Computed values

Task: estimate the r2SCAN+rVV10 with HSE06 band edges result for the nitrogen interstitial (N_i) in orthorhombic GeAsSe [Pnna, no. 52] (remark: a lower state may be missing).
Answer: highest stable charge 1 e and lowest stable charge -1 e

Q: What does r2SCAN+rVV10//rev-vdW-DF2 give for CNC(CH3)NC(ads) → CNC(CH2)NC(ads) + H(ads) on the Rh(111) surface (remark: the same calculation in rev-vdW-DF2 missed its lab check; the slab's lower magnetic state isn't used)?
A: The activation barrier from the adsorbed reactant is 1.51 eV.

Task: estimate the r2SCAN+rVV10 result for HfO2 (Pbcn, SG 60) with barium at 3.12% of cation sites, charge neutrality being kept by oxygen vacancies at 1.56% of oxygen sites (-2% biaxial strain relative to the polar phase's (001) plane, lowest-energy orientation for this phase, one Hf31BaO63 SQS cell) (remark: not checked against measurements).
Answer: shortest edge of the pseudocubic cell 4.919 Å, middle edge of the pseudocubic cell 5.148 Å and longest edge of the pseudocubic cell 5.723 Å

Task: estimate the r2SCAN+rVV10 result for MoCl5 adsorbed on a full inhibitor layer of methanesulfonic acid (bound by MeSO3H + OH* → CH3SO3* + H2O; 3.4 per nm²), less one molecule per cell, on non-crystalline SiO2 with 4.1 surface OH groups per square nanometer (simulation cell cross-section 1.45 nm²) (remark: not checked against measurements; one patch of a glass that a learned potential made; the slab has a lower form).
Answer: molecular adsorption energy (negative if bound) -0.96 eV

Task: estimate the DFT-r2SCAN result for a random wurtzite Al0.667Sc0.333N alloy.
Answer: lattice constant a 3.265 Å, lattice constant c 5.006 Å, mean Al-N bond length 1.911 Å and mean N-Sc bond length 2.081 Å

Q: What does r2SCAN+rVV10//rev-vdW-DF2 give for the reaction IrCl(CO)* → Ir(CO)* + Cl* on Ir(111) (remark: this method puts whole depositions too far uphill)?
A: The reaction energy (each species adsorbed separately) is 0.50 eV.

Q: What does CCSD(T)//ωB97X-D3(BJ) give for the vapor-phase conversion of TaBr5 and Al(CH3)3 into Ta(CH3)Br4 and Al(CH3)2Br by exchange of ligands (remark: not checked against measurements)?
A: The reaction enthalpy at 298 K is -43.5 kJ/mol.

Task: estimate the ωB97M-V with measured sublimation enthalpies result for the reaction MoO2Cl2(g) + 2 NH3(g) → Mo(s) + N2(g) + 2 HCl(g) + 2 H2O(g) (remark: this method missed its lab check).
Answer: reaction enthalpy at 298 K -0.04 eV

Task: estimate the transition-state theory on optB88-vdW//r2SCAN+rVV10 result for the reaction Hf(NMe2)4 → C8H23HfN4* + H* (by C-H scission; Hf(NMe2)4 = tetrakis(dimethylamido)hafnium) at a full inhibitor layer of hexamethyldisilazane (bound by SiMe3(NHSiMe3) → Si2C6H18N* + ½ H2; 2.0 per nm²) on bare W(110) (1.48 nm² cell, gas at 10 Pa) (remark: not checked against measurements; a product has no bond to the surface, and might desorb; an unconfirmed saddle; assumes that the H is carried off; the inhibitors move aside, over an unknown barrier; with estimated vibrations).
Answer: log10 of the net rate per site in s⁻¹, ignoring competing reactions (150 °C) -10.6, log10 of the net rate per site in s⁻¹, ignoring competing reactions (250 °C) -9.9 and log10 of the net rate per site in s⁻¹, ignoring competing reactions (350 °C) -9.4

Q: What does PBE0-D3(BJ)//ωB97X-D3(BJ) give for gaseous GaH(NH3) (name: amminehydridogallium) (remark: not checked against measurements)?
A: The vertical ionization energy is 7.22 eV and the adiabatic ionization energy is 6.91 eV.

Q: What does optB88-vdW//rev-vdW-DF2 give for atomic I adsorbed on Al/Ni-terminated NiAl(110) precovered with 3.2 I per nm² (0.94 nm² cell) (remark: the same calculation in rev-vdW-DF2 missed its lab check on clean surfaces)?
A: The adsorption energy (negative if bound) is -2.76 eV and the change in adsorption energy from the clean surface (positive if weaker) is -0.09 eV.

Task: estimate the rev-vdW-DF2 result for the loss of one H atom from adsorbed CH2CHCH2 to the Al/Ir-terminated IrAl(110) surface, leaving CH2CHCH* and H* (remark: this method missed its lab check).
Answer: activation barrier from the adsorbed reactant 0.90 eV

Q: What does DD-PBE0 on HSE06 geometries give for silicon-site antimony (Sb_Si) in sinoite (disilicon dinitride oxide) (charge 0, spin 1/2, about C1 symmetry, nucleus: N with 2 Si at 1.71 to 1.72 Å and 1 Sb at 1.99 Å, 1.99 Å from the atom with the most spin)?
A: The isotropic ¹⁴N hyperfine coupling a is 19.2 MHz, the axial ¹⁴N hyperfine coupling b (A∥ = a + 2b) is 3.16 MHz, the quadrupole coupling eQVzz/h of ¹⁴N is -2.65 MHz and the net spin on the atom (in its Voronoi cell) is 0.057 electrons.

Q: What does B2GP-PLYP-D3(BJ)//ωB97X-D3(BJ) give for the gas-phase ion-pair formation e⁻ + BF3(PMe3) → BF2(PMe3)⁺ + F⁻ + e⁻ (remark: not checked against measurements)?
A: The thermochemical threshold energy at 0 K is 8.34 eV.

Task: estimate the DFT-r2SCAN result for an O atom (bonded to 1 In and 2 Ga; 3.35 Å from the defect) at an O vacancy holding two H (charge +2; as one H on metal and a hydroxyl; the missing O was bonded to 1 In and 2 Ga; nearest metals Ga at 1.8 Å, In at 2.1 Å, Ga at 2.2 Å, In at 3.3 Å and Ga at 3.6 Å) in amorphous In-Ga-O with In:Ga = 1:2 (remark: such values missed their lab check; a learned potential made the glass; the structure isn't a minimum in HSE06).
Answer: quadrupole coupling C_Q of ¹⁷O 4.58 MHz and field-gradient asymmetry η 0.74

Task: estimate the DFT (LDA) result for Gd-doped wurtzite Al0.75Sc0.25N with Gd on 8.33% of cation sites (0 GPa, one Al32Sc12Gd4N48 quasirandom supercell, spatially uniform +P to −P switching through P6_3/mmc) (remark: not checked against measurements).
Answer: switching barrier 98.9 meV per formula unit and energy of the reversed state relative to the start, with the dopants left in place 14.9 meV per formula unit